## Bi₃PS₃(010) surface (P2₁/m), 4.1 Å film
LDA results
ionization energy: 5.2 eV

## Mo4S5Se2Te (Pm), sheet, 1 layer
HISS results
remark: doubtful
ionization energy: 5.8 eV

## ordered In₀.₂₅Al₀.₇₅P₀.₂₅As₀.₇₅(112̄0) surface (P3m1), 10.1 Å film
r²SCAN results
ionization energy: 5.5 eV

## Ga₂GeTe(110) surface (I4̄2d), 12.6 Å film
HISS results
ionization energy: 5.1 eV

## Rb₂NiSb₂ (rubidium nickel antimonide), (100) slab, about 7 Å thick (on the ordered crystal's own axes), with Bi for the outermost Sb
HLE16 results
ionization energy: 2.8 eV

## K₄AgCl₅ (potassium silver chloride) (I4), (110) facet, 13.5 Å film
HLE17 results
ionization energy: 6.4 eV

## NaTl2CrCl6 (P-3m1), (11-20) surface, 13.8 Å film
vdW-DF results
ionization energy: 6.2 eV

## intermetallic MgTiIrAl(110) surface (F4̄3m), 4.4 Å film
r²SCAN+SOC results
ionization energy: 4.2 eV

## KLiZnTe₂ (potassium lithium zinc telluride) (C2/m), (100) facet, 18.0 Å film
SCAN+rVV10 results
ionization energy: 4.3 eV

## SrO₂ (strontium oxide) (Cmcm), (100) facet, 10.3 Å film
LDA results
ionization energy: 3.9 eV

## Rb2PbO3 (Pnma), (100) surface, 9.1 Å film
HSE results
ionization energy: 4.9 eV

## BiInSb₂Te₆ (Pm), 2D form, 1 layer
LDA results
remark: doubtful
ionization energy: 5.1 eV